DFT results

Compound  Case  Theory  Remark  Minimum bond distance r_min(In–O) [Å]  Largest bonded In–O distance [Å]  Surface–adsorbate In–F bond length [Å]
fluorinated (111) face of bixbyite-structured In2O3 carrying 3.4 bridging fluorine atoms per square nanometer  surface In atom (bonded to 4 O, and to F of the adsorbate; 1.2 Å below the adsorbate-free surface's top heavy atom) beside reacted MoF6 (split into F5MoO (with O from the slab, on In) and F (on In)), coverage 0.56 per nm²  r²SCAN+rVV10  other products may be lower  2.09  2.23  2.17